| crystal | case | theory | remark | energy of the conduction valley at K relative to the band edge (undoped host) [eV] | change on doping in the energy of the conduction valley at K relative to the band edge [eV] | depth of the valence valley at K below the valence band edge (undoped host) [eV] | change on doping in the depth of the valence valley at K below the valence band edge [eV] |
|---|---|---|---|---|---|---|---|
| 2H-MoTe₂ (space group P63/mmc) with Ta replacing 2% of the Mo atoms (2.6×10²⁰ cm⁻³) | non-SOC calculation, bulk layered phase, ordered array of charge-neutral dopants, undoped lattice constants from r2SCAN+rVV10 | r2SCAN on r2SCAN+rVV10 geometries | not checked against measurements | 0.138 | 0.004 | 0.071 | -0.019 |